Calculated properties

Rh₂Pt intermetallic in P3̄m1, trigonal by r2SCAN meta-GGA => (ρλ)_max (worst transport axis) 4.49 ×10⁻¹⁶ Ω m²
cesium lead rhodium fluoride (CsPbRhF₆) in Imma, orthorhombic by r2SCAN meta-GGA => enthalpy of formation -2.4 eV per atom